| Compound | Space group | System | Method | Remark | Result |
|---|---|---|---|---|---|
| monoclinic HfO2 | - | point defect Si_Hf, total magnetic moment 1 μB for q = -1 and 0 μB for q = -2 | r²SCAN | such values missed their lab check | relaxation energy (charge -1, from the geometry of charge -2) 1.12 eV; Huang Rhys factor (charge -1, from the geometry of charge -2) 22; effective phonon energy (charge -1, along the -1/-2 configuration coordinate) 46 meV; relaxation energy (charge -2, from the geometry of charge -1) 0.85 eV; Huang Rhys factor (charge -2, from the geometry of charge -1) 18; effective phonon energy (charge -2, along the -1/-2 configuration coordinate) 39 meV |
| non-crystalline InGaZnO4 | - | O atom (bonded to 2 In and 1 Ga at 1.80 to 2.10 Å), defect-free, melt-quenched sample 5 | HSE06 on r2SCAN geometries | such values missed their lab check; a learned potential made the glass | quadrupole coupling C_Q of ¹⁷O 5.43 MHz |
| an isolated pair of neutral F atoms | - | lowest electronic state found, classical scattering by the repulsive part of the potential, by centre-of-mass energy | scalar-relativistic LDA | not checked against measurements | momentum-transfer cross section (at 100 eV) 1.39 Å²; momentum-transfer cross section (at 300 eV) 0.796 Å²; momentum-transfer cross section (at 1000 eV) 0.352 Å²; momentum-transfer cross section (at 3000 eV) 0.128 Å² |
| Si0.5Ge0.5(100)-(2×1):H with one H per dimer atom | - | Al atom (in C4H10Al; bonded to 2 C, and to Ge of the surface) of reacted AlEt3 (split into C4H10Al (on Ge) and C2H5 (on Si)), adsorbate coverage of 0.82 per nm² | PBEsol ΔSCF on r2SCAN+rVV10 geometries | not checked against measurements; one random arrangement of the alloy; other products may be lower | core-level Al 2p3/2 binding-energy shift (relative to Al bonded to 3 C in gaseous AlEt3) -1.03 eV |
| glassy Ta2O5 | - | one H2O molecule, bottleneck of one cell, ring = 6 Ta + 6 O, d(bottleneck center–nearest atom) = 2.34 Å in the unperturbed host, guest–host d_min = 1.69 Å for H···O | r2SCAN+rVV10 | not checked against measurements; a learned potential made the glass; for the intact gas, which may also react with the glass | barrier to permeation (highest point of the easiest path through the glass, relative to the free gas) -0.12 eV; barrier to diffusion (highest point of the easiest path through the glass, relative to the lowest site) 1.21 eV; zero-point correction to the barrier to permeation 0.11 eV |
| La2Cu2In | P4/mbm | r2SCAN-relaxed structure | HSE | - | ballistic conductance per area (across the (001) plane) 0.441 ×10¹⁵ S/m²; ballistic conductance per area (across the (100) plane) 0.335 ×10¹⁵ S/m²; ballistic conductance per area (across the (110) plane) 0.327 ×10¹⁵ S/m²; ballistic conductance per area (across the (101) plane) 0.441 ×10¹⁵ S/m²; ballistic conductance per area (across the (111) plane) 0.435 ×10¹⁵ S/m² |
| free-standing (110) film of 10 cation layers cut from zinc blende (F-43m) AlN | - | Miller indices referred to a 4.4 × 4.4 × 4.4 Å cell, 2×2 surface cell, 5 H2O adsorbed per 54 Å² cell on each surface | LDA on r2SCAN+rVV10 geometries | not checked against measurements; sensitive to the arrangement of H | magnitude of the difference between its faces' vacuum levels 0.00 eV |
| diamond (C) | - | point defect As_i, net charge +2, 1 unpaired e⁻, 1E20 defects/cc, free-carrier scattering omitted | r2SCAN + T-matrix and Boltzmann transport | this method missed its lab check on dopants that give free carriers; leaves out scattering by the defect's spin or reorientation | mean phonon-defect scattering rate (4 THz) 4.7 ns⁻¹; mean phonon-defect scattering rate (6 THz) 260 ns⁻¹; mean phonon-defect scattering rate (8 THz) 480 ns⁻¹; mean phonon-defect scattering rate (12 THz) 260 ns⁻¹; mean phonon-defect scattering rate (16 THz) 200 ns⁻¹; mean phonon-defect scattering rate (24 THz) 160 ns⁻¹ |